MgFePdPt [Pmma, no. 51], Pmma-ordered, unlike-pair fraction 75%
functional: r²SCAN
density ρ: 10.76 g/cm^3
mean nearest-neighbor separation: 2.677 Å
a-axis lattice constant: 11.43 Å
lattice constant b: 3.539 Å
c-axis length: 5.825 Å

YZn2In [Cmcm, no. 63]
functional: r²SCAN
density ρ: 6.882 g/cm^3
mean nearest-neighbor separation: 2.701 Å
a-axis lattice constant: 4.550 Å
lattice constant b: 10.70 Å
c-axis length: 6.634 Å
In-site bond length averaged over the 11 nearest neighbours: 3.034 Å

PtAu2InBi [P3m1, no. 156]
functional: r²SCAN
density ρ: 12.32 g/cm^3
mean nearest-neighbor separation: 2.723 Å
a-axis lattice constant: 4.510 Å
c-axis length: 13.97 Å
d_avg (Pt site to first-shell neighbours): 2.870 Å

LaAg2Ga2 [I4/mmm, no. 139]
functional: r²SCAN
density ρ: 7.801 g/cm^3
mean nearest-neighbor separation: 2.713 Å
a-axis lattice constant: 4.486 Å
c-axis length: 10.45 Å
Ga-site bond length averaged over the 5 nearest neighbours: 2.600 Å

Co3Mn2Pd2Ni [P-4m2, no. 115]
functional: r²SCAN
density ρ: 8.913 g/cm^3
mean nearest-neighbor separation: 2.614 Å
a-axis lattice constant: 3.696 Å
c-axis length: 7.611 Å
Mn-site bond length averaged over the 12 nearest neighbours: 2.640 Å

SrCaZr2O6 [P4/mmm, no. 123]
functional: r²SCAN
density ρ: 4.779 g/cm^3
mean nearest-neighbor separation: 2.231 Å
a-axis lattice constant: 4.133 Å
c-axis length: 8.264 Å
Zr-site bond length averaged over the 6 nearest neighbours: 2.066 Å

BaAg2GeSe2Te2 [Fmm2, no. 42]
functional: HSE06
density ρ: 5.794 g/cm^3
mean nearest-neighbor separation: 2.660 Å
a-axis lattice constant: 10.25 Å
lattice constant b: 10.76 Å
c-axis length: 8.720 Å
Ge-site bond length averaged over the 4 nearest neighbours: 2.466 Å

Mn2NiPd [P4/nmm]
functional: PBEsol
remark: not the ground state
density ρ: 9.098 g/cm^3
mean nearest-neighbor separation: 2.518 Å
a-axis lattice constant: 2.721 Å
c-axis length: 13.56 Å
Mn-site bond length averaged over the 12 nearest neighbours: 2.591 Å